formula & space group & case & functional & remark & result \\
\hline
YNiP$_{2}$ & No. 119 & Se substitutional on P, 1 in 18 & HSE06 & - & density of states within about 0.4 eV of the Fermi energy 0.235 states/eV per atom \\
Mg$_{5}$La$_{6}$Ag & No. 65 & neutral Ag antisite on the La site (14-fold site), 36-atom cell & PBEsol & - & density of states within about 0.4 eV of the Fermi energy 1.034 states/eV per atom \\
Ti$_{2}$Si & No. 140 & C substitutional on Si, 1 in 8 & PBEsol & - & density of states within about 0.4 eV of the Fermi energy 0.673 states/eV per atom \\
CoPdNi$_{4}$B$_{2}$ & No. 6 & - & HSE03 & - & density of states within about 0.4 eV of the Fermi energy 0.427 states/eV per atom; spin polarisation of the electronic states near the Fermi level -23.32 %; highest spin magnetic moment among all atomic sites 2.212 μ_B \\
ordered Ta$_{0.5}$Nb$_{0.5}$N & No. 156 & Sn substitutional on Nb (site 1 of 4), 8.33% Sn & HSE06 & - & density of states within about 0.4 eV of the Fermi energy 0.170 states/eV per atom \\
W2Se3Te & - & S substituting for Se (site 1 of 3) in a sheet, 5.56% S & PBEsol & - & density of states within about 0.4 eV of the Fermi energy 0.236 states/eV per atom \\
CoPt9Sn2 & P4/mmm & neutral Pt-on-Sn antisite, 24-atom cell & r²SCAN+rVV10 & not the ground state & density of states within about 0.4 eV of the Fermi energy 0.797 states/eV per atom; spin polarisation of the electronic states near the Fermi level -3.36 %; highest spin magnetic moment among all atomic sites 2.426 μ_B \\
Ti2IrSi2 & P4/mbm & Au substituting for Ir, 1 in 8 & GAM & - & density of states within about 0.4 eV of the Fermi energy 0.544 states/eV per atom \\
Sc2MnRh5B2 & P4/mbm & Cr substituting for Mn, 1 in 4 & r2SCAN & not the ground state & density of states within about 0.4 eV of the Fermi energy 0.396 states/eV per atom; spin polarisation of the electronic states near the Fermi level 32.28 %; net spin magnetisation per cell 15.71 μ_B; highest spin magnetic moment among all atomic sites 4.057 μ_B \\
Zr$_{2}$VAuN & No. 123 & - & SOGGA & - & density of states within about 0.4 eV of the Fermi energy 0.736 states/eV per atom \\
RhSn$_{2}$ & No. 140 & As substitutional on Sn, 1 in 16 & optB88-vdW & - & density of states within about 0.4 eV of the Fermi energy 0.406 states/eV per atom \\
Ta$_{2}$NbMo$_{2}$S$_{10}$ & No. 8 & - & r²SCAN+D3(BJ) & - & density of states within about 0.4 eV of the Fermi energy 0.381 states/eV per atom \\